First-principles data

- Mn3O8P2 in Cmce: r²SCAN+U maximum on-site magnetic moment 4.24 μB, magnetization 0.00 T, FM stabilisation energy against the most favourable competing order -40.1 meV per magnetic atom
- Cu3Ga4LaO12 in Im-3: r2SCAN calculated minimum direct band gap 1.63 eV
- Na4O8Pb3 in R-3m: r2SCAN formation enthalpy -1.30 eV/atom
- Bi4Te3 in P-3m1: r²SCAN+rVV10 modulus of rigidity (G) 12 GPa, E-modulus 32 GPa
- As2BaInLi in I-4m2: r2SCAN calculated minimum direct band gap 0.76 eV
- KORb in Pnma, gap: HSE06, wavelength: 589, thickness: 500: r²SCAN+rVV10 with independent particles and HSE06's gap, at long wavelengths static refractive index in the independent-particle approximation 1.77, long-wavelength birefringence in the independent-particle approximation 0.026
- BaMgS6Sn2 in P1: r²SCAN+rVV10 formation enthalpy -1.10 eV/atom
- GdScSi in I4/mmm: r2SCAN formation enthalpy -0.73 eV/atom
- Ca2EuO6Sb in R3: PBEsol with Hubbard-I f levels DFT+Hubbard-I bandgap, when zero or bounded by a 4f state 3.3 eV
- Cl2GdO4Re in C2/m: r2SCAN mean atomic volume 23.6 Å³ per atom
- BBe2F3H4 in C2: r²SCAN+rVV10 formation enthalpy -1.63 eV/atom
- Ba2BiInS5 in Cmc21: r²SCAN+rVV10 bulk elastic modulus 46 GPa